Simulation summary

Crystal  Space group  System  Method  Remark  Highest zone-center phonon frequency [cm⁻¹]
Nb8Au  I4/mmm  -  PBEsol  without LO-TO splitting  234
In2B4PSb5  P3m1  -  PET-MAD-S 1.6 (machine-learned potential)  without LO-TO splitting  636
C5H7N3O3  P21/c  at 6 GPa  rVV10  without LO-TO splitting  3184
AlLaSe$_3$  No. 221  -  SevenNet-l3i5 (machine-learned potential)  without LO-TO splitting  345
monoclinic benzene (C$_6$H$_6$)  No. 14  -  LDA  without LO-TO splitting  3066
trigonal Mg6 S1 Se1 Te4  P3m1  -  MACE-MPA-0 (machine-learned potential)  without LO-TO splitting  345
CaIrLaPt  No. 38  -  PET-OMat-S (machine-learned potential)  without LO-TO splitting  181
Cu$_2$InNi$_2$Sb  No. 187  -  PET-OMat-S (machine-learned potential)  without LO-TO splitting  217